DFT results

NbPd3 (space group P63/mmc) by GGA-PBEsol -> average DOS within approximately ±0.4 eV of the Fermi level 0.555 states/eV per atom, VRH shear modulus G 93.10 GPa, isotropic Young's modulus in the Voigt–Reuss–Hill (VRH) scheme 245.5 GPa, C11 387.4 GPa, C12 159.6 GPa, C13 139.5 GPa
Y6PtIn2 (space group P-62m) by GGA-PBEsol -> average DOS within approximately ±0.4 eV of the Fermi level 1.346 states/eV per atom
Ti5In3 (space group P63/mcm) by GGA-PBEsol -> average DOS within approximately ±0.4 eV of the Fermi level 1.189 states/eV per atom
trigonal GeHfMo (space group P31m, no. 157) by HSE -> average DOS within approximately ±0.4 eV of the Fermi level 0.609 states/eV per atom
tetragonal Al7La2Mg (space group P-4m2, no. 115) by optB86b-vdW -> average DOS within approximately ±0.4 eV of the Fermi level 0.473 states/eV per atom
tetragonal ClCs2I5Nb (space group I4mm, no. 107) by DFT-LDA -> average DOS within approximately ±0.4 eV of the Fermi level 0.797 states/eV per atom
LiSr2RuO6 (space group Fm-3m), neutral Ru-on-Li antisite, 40-atom cell by GGA-PBEsol -> average DOS within approximately ±0.4 eV of the Fermi level 0.558 states/eV per atom
W3B2 (space group P4/mbm), neutral B vacancy, 30-atom cell by MS0 -> average DOS within approximately ±0.4 eV of the Fermi level 0.430 states/eV per atom
orthorhombic Al6Cu5Ni (space group Cmmm, no. 65), neutral V_Cu center (site 2 of 3), 36-atom cell by GGA-PBEsol -> average DOS within approximately ±0.4 eV of the Fermi level 0.237 states/eV per atom
Hf6CuTe2 (space group P-62m) by GGA-PBEsol -> average DOS within approximately ±0.4 eV of the Fermi level 0.586 states/eV per atom
tetragonal AlGeY (space group I4/mmm, no. 139), neutral V_Al center, 30-atom cell by optB88-vdW -> average DOS within approximately ±0.4 eV of the Fermi level 0.378 states/eV per atom
hexagonal AlMn6Sn5Zr (space group P-6m2, no. 187), neutral Zr_Sn center (site 1 of 4), 39-atom cell by WC -> average DOS within approximately ±0.4 eV of the Fermi level 0.658 states/eV per atom, spin polarization around the Fermi energy -6.70 %, maximum atom-resolved spin moment 2.323 Bohr magnetons
monoclinic Au6Mg2Pd (space group C2/m, no. 12), Cd_Mg center, 1 in 8 by GGA-PBEsol -> average DOS within approximately ±0.4 eV of the Fermi level 0.291 states/eV per atom
orthorhombic Al2Ni3 (space group Fdd2, no. 43), Pd_Ni center (site 1 of 2), 1 in 18 by r²SCAN -> average DOS within approximately ±0.4 eV of the Fermi level 0.598 states/eV per atom
Hf2V3Fe (space group R-3m), neutral Hf-on-Fe antisite, 24-atom cell by DFT-LDA -> average DOS within approximately ±0.4 eV of the Fermi level 1.128 states/eV per atom
hexagonal CaRh3Sn2 (space group P6mm, no. 183), neutral V_Rh center, 36-atom cell by r²SCAN -> average DOS within approximately ±0.4 eV of the Fermi level 0.469 states/eV per atom